Calculated properties

When one Cl2 molecule in a-SiO2 (1 OH per 6 Si, Si36O75H6 supercell) (static geometry at the minimum-energy site of one simulation cell, centre 3.23 Å from the closest atom of the guest-free glass, closest contact Cl···H = 2.95 Å) is calculated with r²SCAN+rVV10 (remark: the glass is a bond-switching model), the Bader charge of the molecule is 0.01 e, the bond length in the molecule is 1.985 Å, the largest displacement of an atom of the glass is 0.10 Å and the strain energy of the glass is 0.01 eV.
We ran r²SCAN+rVV10 on one H2 molecule in MgAl2O4 in non-crystalline form (at one cell's bottleneck, in a ring of 2 Al, 2 Mg and 4 O atoms, centred 1.86 Å from the nearest atom of the undisturbed glass, closest contact H to O 1.84 Å, at the transition state) (remark: a learned potential made the glass) and found that its Bader charge of the molecule is -0.07 e, its bond length in the molecule is 0.747 Å, its largest displacement of an atom of the glass is 0.36 Å and its strain energy of the glass is 0.41 eV.
When one HF molecule in amorphous GeSe2 (at one cell's bottleneck, centred 2.47 Å from the nearest atom of the undisturbed glass, closest contact H to Se 2.36 Å, at the transition state) is calculated with r²SCAN+rVV10 (remark: a learned potential made the glass; what the saddle joins is unconfirmed; the top is approximate, as no saddle converged), the Bader charge of the molecule is -0.09 e, the bond length in the molecule is 0.949 Å, the largest displacement of an atom of the glass is 0.81 Å and the strain energy of the glass is 0.17 eV.
When one H2O molecule in Hf2Si2O5N2 in non-crystalline form (static geometry at the minimum-energy site of one simulation cell, centre 2.17 Å from the closest atom of the guest-free glass, closest contact H···O = 1.76 Å) is calculated with r²SCAN+rVV10 (remark: a learned potential made the glass; for the intact gas, which may also react with the glass), the Bader charge of the molecule is -0.03 e, the longest bond length in the molecule is 0.990 Å, the largest displacement of an atom of the glass is 0.33 Å and the strain energy of the glass is 0.79 eV.
We ran r²SCAN+rVV10 on one triplet O2 molecule in amorphous CaMgSi2O6 (at one cell's lowest site, centred 2.75 Å from the nearest atom of the undisturbed glass, closest contact O to Mg 2.72 Å, at rest) (remark: a learned potential made the glass; the search can miss sites where the gas takes an electron or reacts) and found that its Bader charge of the molecule is -0.06 e, its share of the free molecule's spin that stays on it is 0.98, its bond length in the molecule is 1.222 Å, its largest displacement of an atom of the glass is 0.09 Å and its strain energy of the glass is 0.01 eV.